Relaxed structures from a DFT study of the etch step (*Ge)SiBr3 + Br(g) → *Ge• + SiBr4(g) (Br• breaking the last Si-Ge back bond, from the Si side) on Ge(111), with one H on each top Ge atom

They can include metastable forms and reference structures, such as a clean host or a free molecule. Learned potentials proposed many of the starting structures, and made any amorphous part.

A slab (Br3Ge54H17Si), relaxed in r2SCAN+rVV10 with the first 27 atoms held:
75
Lattice="11.9997 0 0 -5.9999 10.3921 0 0 0 25" pbc="T T F"
H 0 0 6
H 4 0 6
H 8 0 6
H -2 3.464 6
H 2 3.464 6
H 6 3.464 6
H -4 6.928 6
H 0 6.928 6
H 4 6.928 6
Ge 0 0 7.541
Ge 4 0 7.541
Ge 8 0 7.541
Ge -2 3.464 7.541
Ge 2 3.464 7.541
Ge 6 3.464 7.541
Ge -4 6.928 7.541
Ge 0 6.928 7.541
Ge 4 6.928 7.541
Ge 0 2.309 8.358
Ge 4 2.309 8.358
Ge 8 2.309 8.358
Ge -2 5.773 8.358
Ge 2 5.773 8.358
Ge 6 5.773 8.358
Ge -4 9.237 8.358
Ge 0 9.237 8.358
Ge 4 9.237 8.358
Ge -0.002 2.31 10.793
Ge 4.002 2.315 10.788
Ge 8.006 2.31 10.793
Ge -1.998 5.767 10.793
Ge 2.002 5.772 10.801
Ge 6.002 5.772 10.801
Ge -4.004 9.233 10.788
Ge 0.008 9.233 10.788
Ge 4.002 9.236 10.801
Ge 2.005 1.152 11.581
Ge 6.001 1.152 11.581
Ge 10.003 1.152 11.621
Ge 0.004 4.617 11.621
Ge 4.003 4.62 11.63
Ge 8.003 4.617 11.621
Ge -1.996 8.083 11.58
Ge 2.007 8.079 11.629
Ge 6.001 8.078 11.63
Ge 2.01 1.148 14.005
Ge 5.998 1.148 14.004
Ge -1.995 8.087 14.004
Ge 10.005 1.15 14.065
Ge 0.006 4.616 14.064
Ge 4.006 4.6 14.084
Ge 8.005 4.615 14.065
Ge 1.99 8.088 14.083
Ge 6.02 8.087 14.084
Ge 0.025 0.016 14.834
Ge 7.986 0.017 14.832
Ge 1.998 3.433 14.832
Ge 6.016 3.433 14.833
Ge -1.992 3.46 14.845
Ge -3.965 6.93 14.833
Ge -0.022 6.931 14.832
Ge -1.994 10.388 14.8
Ge 4.005 6.925 14.858
H -1.992 10.387 16.341
H 0.096 0.063 16.368
H 7.918 0.064 16.367
H 1.992 3.347 16.366
H 6.025 3.347 16.367
H -1.99 3.459 16.387
H -3.884 6.965 16.367
H -0.096 6.965 16.366
Si 4.009 6.925 17.247
Br 2.226 5.889 18.073
Br 5.798 5.897 18.071
Br 4.005 8.988 18.073

A slab (Br3Ge54H17Si), relaxed in r2SCAN+rVV10 with the first 27 atoms held:
75
Lattice="11.9997 0 0 -5.9999 10.3921 0 0 0 25" pbc="T T F"
H 0 0 6
H 4 0 6
H 8 0 6
H -2 3.464 6
H 2 3.464 6
H 6 3.464 6
H -4 6.928 6
H 0 6.928 6
H 4 6.928 6
Ge 0 0 7.541
Ge 4 0 7.541
Ge 8 0 7.541
Ge -2 3.464 7.541
Ge 2 3.464 7.541
Ge 6 3.464 7.541
Ge -4 6.928 7.541
Ge 0 6.928 7.541
Ge 4 6.928 7.541
Ge 0 2.309 8.358
Ge 4 2.309 8.358
Ge 8 2.309 8.358
Ge -2 5.773 8.358
Ge 2 5.773 8.358
Ge 6 5.773 8.358
Ge -4 9.237 8.358
Ge 0 9.237 8.358
Ge 4 9.237 8.358
Ge 0.002 2.308 10.788
Ge 4.002 2.315 10.794
Ge 8.001 2.307 10.788
Ge -1.998 5.773 10.788
Ge 2.005 5.774 10.8
Ge 5.998 5.774 10.8
Ge -4.004 9.232 10.794
Ge 0.008 9.233 10.794
Ge 4.002 9.232 10.8
Ge 2.005 1.151 11.595
Ge 6.001 1.151 11.596
Ge 10.003 1.153 11.599
Ge 0.003 4.616 11.599
Ge 4.003 4.621 11.639
Ge 8.004 4.616 11.599
Ge -1.996 8.083 11.596
Ge 2.007 8.078 11.638
Ge 6 8.078 11.639
Ge 2.006 1.15 14.026
Ge 6.002 1.15 14.026
Ge 10.004 1.155 14.031
Ge 0 4.614 14.031
Ge 8.009 4.612 14.031
Ge -1.995 8.083 14.027
Ge 4.005 4.602 14.097
Ge 1.994 8.086 14.097
Ge 6.016 8.085 14.097
Ge 0.007 0.021 14.833
Ge 8.004 0.022 14.832
Ge 1.983 3.446 14.831
Ge 6.028 3.446 14.833
Ge -1.993 3.459 14.819
Ge -3.97 6.911 14.832
Ge -0.017 6.913 14.832
Ge -1.995 10.389 14.817
Ge 4.006 6.924 14.89
H 0.014 0.089 16.368
H 8.001 0.09 16.367
H 1.928 3.405 16.366
H 6.087 3.404 16.368
H -1.992 3.459 16.36
H -3.904 6.88 16.367
H -0.078 6.881 16.367
H -1.993 10.388 16.359
Si 4.009 6.923 17.303
Br 4.004 4.865 18.142
Br 5.793 7.948 18.142
Br 2.229 7.955 18.141

A slab (Br3Ge54H17Si), relaxed in r2SCAN+rVV10 with the first 27 atoms held:
75
Lattice="11.9997 0 0 -5.9999 10.3921 0 0 0 27.5" pbc="T T F"
H 0 0 6
H 4 0 6
H 8 0 6
H -2 3.464 6
H 2 3.464 6
H 6 3.464 6
H -4 6.928 6
H 0 6.928 6
H 4 6.928 6
Ge 0 0 7.541
Ge 4 0 7.541
Ge 8 0 7.541
Ge -2 3.464 7.541
Ge 2 3.464 7.541
Ge 6 3.464 7.541
Ge -4 6.928 7.541
Ge 0 6.928 7.541
Ge 4 6.928 7.541
Ge 0 2.309 8.358
Ge 4 2.309 8.358
Ge 8 2.309 8.358
Ge -2 5.773 8.358
Ge 2 5.773 8.358
Ge 6 5.773 8.358
Ge -4 9.237 8.358
Ge 0 9.237 8.358
Ge 4 9.237 8.358
Ge -0.002 2.31 10.793
Ge 4.002 2.315 10.788
Ge 8.006 2.31 10.793
Ge -1.998 5.767 10.793
Ge 2.002 5.772 10.801
Ge 6.003 5.772 10.802
Ge -4.004 9.233 10.788
Ge 0.009 9.233 10.788
Ge 4.003 9.236 10.802
Ge 2.005 1.152 11.581
Ge 6.001 1.152 11.581
Ge 10.003 1.152 11.621
Ge 0.004 4.617 11.621
Ge 4.004 4.62 11.63
Ge 8.004 4.617 11.621
Ge -1.996 8.083 11.58
Ge 2.007 8.079 11.629
Ge 6.001 8.078 11.63
Ge 2.01 1.148 14.005
Ge 5.998 1.148 14.004
Ge -1.995 8.088 14.003
Ge 10.005 1.15 14.065
Ge 0.007 4.616 14.065
Ge 4.006 4.599 14.084
Ge 8.006 4.615 14.065
Ge 1.99 8.089 14.083
Ge 6.02 8.088 14.085
Ge 0.026 0.017 14.834
Ge 7.986 0.018 14.832
Ge 1.998 3.433 14.832
Ge 6.016 3.433 14.833
Ge -1.992 3.46 14.844
Ge -3.964 6.93 14.832
Ge -0.022 6.931 14.832
Ge -1.994 10.388 14.799
Ge 4.005 6.925 14.857
H -1.991 10.387 16.341
H 0.097 0.064 16.368
H 7.918 0.064 16.367
H 1.993 3.347 16.367
H 6.025 3.345 16.367
H -1.989 3.459 16.386
H -3.882 6.965 16.366
H -0.096 6.966 16.366
Si 4.01 6.926 17.246
Br 2.228 5.889 18.073
Br 5.799 5.897 18.069
Br 4.006 8.988 18.071

A slab (Br4Ge54H17Si), relaxed in r2SCAN+rVV10 with the first 27 atoms held:
76
Lattice="11.9997 0 0 -5.9999 10.3921 0 0 0 27.5" pbc="T T F"
H 0 0 6
H 4 0 6
H 8 0 6
H -2 3.464 6
H 2 3.464 6
H 6 3.464 6
H -4 6.928 6
H 0 6.928 6
H 4 6.928 6
Ge 0 0 7.541
Ge 4 0 7.541
Ge 8 0 7.541
Ge -2 3.464 7.541
Ge 2 3.464 7.541
Ge 6 3.464 7.541
Ge -4 6.928 7.541
Ge 0 6.928 7.541
Ge 4 6.928 7.541
Ge 0 2.309 8.358
Ge 4 2.309 8.358
Ge 8 2.309 8.358
Ge -2 5.773 8.358
Ge 2 5.773 8.358
Ge 6 5.773 8.358
Ge -4 9.237 8.358
Ge 0 9.237 8.358
Ge 4 9.237 8.358
Ge 0.012 2.309 10.793
Ge 3.992 2.316 10.788
Ge 8.014 2.289 10.759
Ge -2 5.765 10.787
Ge 2.002 5.77 10.8
Ge 6.004 5.768 10.796
Ge -4.007 9.226 10.804
Ge -0.007 9.216 10.799
Ge 4.024 9.211 10.811
Ge 2.001 1.146 11.625
Ge 6.001 1.16 11.551
Ge 9.998 1.15 11.591
Ge -0.005 4.622 11.635
Ge 3.998 4.627 11.641
Ge 7.996 4.6 11.585
Ge 2.001 8.083 11.642
Ge -2.024 8.071 11.653
Ge 6.017 8.059 11.71
Ge 6.026 1.191 13.948
Ge 10.002 1.18 14.007
Ge 8.007 4.76 13.983
Ge 2.014 1.138 14.058
Ge -0.002 4.613 14.077
Ge 4.006 4.603 14.094
Ge -1.992 8.1 14.106
Ge 1.995 8.101 14.092
Ge 6.013 8.088 14.204
Ge 4.056 0.063 14.842
Ge 7.987 0.056 14.803
Ge 1.991 3.439 14.848
Ge 6.064 3.494 14.787
Ge 9.931 3.505 14.788
Ge -0.023 0.067 14.876
Ge -0.013 6.934 14.862
Ge 3.975 6.921 14.914
Ge -3.966 7.133 15.242
H 7.922 0.123 16.336
H 6.088 3.379 16.319
H 9.93 3.471 16.329
H 4.225 0.212 16.354
H -0.111 0.275 16.386
H 1.99 3.378 16.382
H 8.126 6.133 16.4
H -0.061 6.957 16.394
Br -3.933 8.842 17.143
Si 3.939 6.905 17.309
Br 5.671 5.808 18.135
Br 2.116 5.921 18.106
Br 3.976 8.976 18.088

A slab (Br4Ge54H17Si, net moment 1 μB), relaxed in r2SCAN+rVV10 with the first 27 atoms held:
76
Lattice="11.9997 0 0 -5.9999 10.3921 0 0 0 27.5" pbc="T T F"
H 0 0 6
H 4 0 6
H 8 0 6
H -2 3.464 6
H 2 3.464 6
H 6 3.464 6
H -4 6.928 6
H 0 6.928 6
H 4 6.928 6
Ge 0 0 7.541
Ge 4 0 7.541
Ge 8 0 7.541
Ge -2 3.464 7.541
Ge 2 3.464 7.541
Ge 6 3.464 7.541
Ge -4 6.928 7.541
Ge 0 6.928 7.541
Ge 4 6.928 7.541
Ge 0 2.309 8.358
Ge 4 2.309 8.358
Ge 8 2.309 8.358
Ge -2 5.773 8.358
Ge 2 5.773 8.358
Ge 6 5.773 8.358
Ge -4 9.237 8.358
Ge 0 9.237 8.358
Ge 4 9.237 8.358
Ge 0 2.31 10.793
Ge 4.004 2.315 10.787
Ge 8.008 2.31 10.793
Ge -1.996 5.766 10.793
Ge 2.005 5.771 10.801
Ge 6.004 5.771 10.801
Ge -4.002 9.232 10.787
Ge 0.011 9.232 10.787
Ge 4.005 9.235 10.801
Ge 2.005 1.151 11.583
Ge 6.001 1.152 11.584
Ge 10.003 1.152 11.626
Ge 0.004 4.617 11.626
Ge 4.004 4.621 11.634
Ge 8.003 4.617 11.627
Ge -1.996 8.083 11.583
Ge 2.007 8.079 11.634
Ge 6 8.079 11.635
Ge 2.012 1.146 14.005
Ge 6 1.148 14.005
Ge -1.994 8.087 14.005
Ge 10.007 1.15 14.07
Ge 0.009 4.616 14.069
Ge 4.008 4.603 14.087
Ge 8.007 4.615 14.07
Ge 1.997 8.087 14.086
Ge 6.018 8.084 14.087
Ge 0.027 0.014 14.837
Ge 7.986 0.017 14.836
Ge 2.001 3.432 14.833
Ge 6.014 3.433 14.837
Ge -1.991 3.46 14.849
Ge -3.966 6.932 14.837
Ge -0.02 6.934 14.834
Ge -1.993 10.389 14.802
Ge 4.005 6.924 14.875
H -1.991 10.388 16.342
H 0.101 0.064 16.369
H 7.915 0.066 16.369
H 1.996 3.345 16.366
H 6.024 3.343 16.369
H -1.989 3.459 16.389
H -3.881 6.969 16.369
H -0.097 6.971 16.366
Si 4.023 6.932 17.264
Br 2.214 5.884 18.024
Br 5.801 5.887 18.05
Br 4.004 8.993 18.055
Br 3.121 6.396 21.047

A slab (Ge54H17), relaxed in r2SCAN+rVV10 with the first 27 atoms held:
71
Lattice="11.9997 0 0 -5.9999 10.3921 0 0 0 27.5" pbc="T T F"
H 0 0 6
H 4 0 6
H 8 0 6
H -2 3.464 6
H 2 3.464 6
H 6 3.464 6
H -4 6.928 6
H 0 6.928 6
H 4 6.928 6
Ge 0 0 7.541
Ge 4 0 7.541
Ge 8 0 7.541
Ge -2 3.464 7.541
Ge 2 3.464 7.541
Ge 6 3.464 7.541
Ge -4 6.928 7.541
Ge 0 6.928 7.541
Ge 4 6.928 7.541
Ge 0 2.309 8.358
Ge 4 2.309 8.358
Ge 8 2.309 8.358
Ge -2 5.773 8.358
Ge 2 5.773 8.358
Ge 6 5.773 8.358
Ge -4 9.237 8.358
Ge 0 9.237 8.358
Ge 4 9.237 8.358
Ge 0.009 2.305 10.79
Ge 4.01 2.32 10.794
Ge 8.008 2.304 10.79
Ge -1.992 5.765 10.791
Ge 2.02 5.776 10.791
Ge 6.004 5.772 10.792
Ge -4.003 9.225 10.792
Ge 0.026 9.222 10.794
Ge 4.01 9.22 10.792
Ge 10 1.148 11.62
Ge 2.003 1.154 11.616
Ge 5.995 1.151 11.613
Ge 0.007 4.623 11.621
Ge 7.994 4.62 11.625
Ge -1.999 8.086 11.613
Ge 3.999 4.632 11.661
Ge 2.011 8.077 11.666
Ge 5.992 8.078 11.662
Ge 2.008 1.149 14.047
Ge 6.021 1.151 14.044
Ge -1.986 8.063 14.044
Ge 10.012 1.135 14.057
Ge 0.025 4.617 14.057
Ge 8.005 4.615 14.062
Ge 4.018 4.758 14.103
Ge 2.146 7.999 14.107
Ge 5.888 7.997 14.101
Ge -1.993 3.46 14.83
Ge 2.038 3.479 14.825
Ge 5.971 3.475 14.822
Ge 0.037 6.948 14.823
Ge 7.975 6.947 14.824
Ge -1.993 10.386 14.82
Ge 1.999 10.351 14.821
Ge 6.005 10.351 14.822
Ge 4.001 6.928 15.382
H 0.007 0.011 16.364
H 7.992 0.019 16.362
H 6.017 3.449 16.363
H -1.988 3.459 16.371
H 1.99 3.452 16.367
H -3.977 6.923 16.365
H -0.013 6.921 16.364
H -1.991 10.385 16.361
